Calculated properties

We ran r2SCAN meta-GGA on Sn-119 Moessbauer spectrometry of SnZnCs2 (Cmcm) and found that its isomer shift against CaSnO3 or SnO2 (Sn) is 2.00 mm/s, its quadrupole splitting (Sn) is -0.15 mm/s, its field gradient Vzz (Sn) is 1.76 ×10²¹ V/m² and its field gradient's asymmetry (Sn) is 0.43.

We ran r2SCAN meta-GGA on GaRh3Y4 (Pmm2) and found that its mean Bader charge (Y) is 1.59 e, its mean Bader charge (Rh) is -1.75 e and its mean Bader charge (Ga) is -1.09 e.

When Na3YCr2S6 (C2/m) is calculated with r2SCAN meta-GGA, the formation energy is -1.52 eV per atom.

When V2O11S2 (P21/c) is calculated with r2SCAN meta-GGA, the bulk over shear modulus is 1.84, the longitudinal sound speed is 5.29 km/s, the transverse sound speed is 2.97 km/s, the mean sound speed is 3.30 km/s, the Debye temperature is 412 K and the minimum lattice thermal conductivity is 1.1 W/(m K).

We ran r2SCAN+rVV10 on In6ZnSb2 (P-62m) and found that its formation energy is 0.03 eV per atom.

We ran r2SCAN meta-GGA on Ni2Ta9S6 (P-62m) and found that its mean interband ε2 from 800 to 2500 nm is 26.

When YbPt(CO3)2 (P-1) is calculated with r2SCAN meta-GGA, the electrons per atom (filled shells, Yb 5d) is 0.8, the band centre from the Fermi level (filled shells, Yb 5d) is -7.33 eV, the electrons per atom (filled shells, Yb 4f) is 13.7, the band centre from the Fermi level (filled shells, Yb 4f) is -0.60 eV, the electrons per atom (filled shells, Pt 5d) is 8.4 and the band centre from the Fermi level (filled shells, Pt 5d) is -3.31 eV.

We ran r2SCAN meta-GGA on Ga5PtHf (P4/mmm) and found that its volume is 17.2 Å³ per atom.